crystal  space group  functional  total magnetic moment per atom [Bohr magnetons per atom]
Pd₅BiS₂  I4/mmm  r²SCAN+rVV10  0.00
CaYO₂  P4/nmm  r2SCAN  0.00
W₃SeS₅  C2/m  HSE06+D3  0.00
In₅As₄P  P2₁  r2SCAN  0.00
LaEu2  R-3m  r²SCAN+rVV10  0.00
Mg3B2N4  P2/c  HSE06  0.00
beryllium chromate  P3₁21  r²SCAN+rVV10  0.00
BeGeO₃  R3̄c  HSE06  0.00